| formula | space group | theory | result |
|---|---|---|---|
| Nb2PdGa | P4/mmm | r²SCAN | Nb 4d orbital occupancy per atom 4.3; band center ε_4d − E_F of occupied Nb states -2.24 eV; Pd 4d orbital occupancy per atom 9.1; band center ε_4d − E_F of occupied Pd states -3.75 eV; Ga 4s orbital occupancy per atom 1.1; band center ε_4s − E_F of occupied Ga states -7.25 eV |
| tetragonal Ag9GaMg2 | No. 123 | r²SCAN | maximum ρλ over the transport axes 10.9 ×10⁻¹⁶ Ω m² |